r2SCAN+rVV10 gives a capacitor at V = 0 (film: wurtzite Al0.67Sc0.33N (0001), both electrodes: TiN (111) with Ti termination) (8 cation planes thick, ordered alloy with zigzag chains of the rarer cation, rock-salt TiN strained to fit the film, abrupt single-domain model, polarized from bottom to top, with one added N atom in the layer of cation plane 3 from the bottom, one per 55 Å², neutral cell, planes counted from the interface that the polarization points away from) (remark: not checked against measurements; the electrode is strained by up to 5.6%) a layer-resolved out-of-plane cation–anion polar shift (cation layer 7) of 0.50 Å and a layer-resolved out-of-plane cation–anion polar shift (cation layer 8) of 0.54 Å.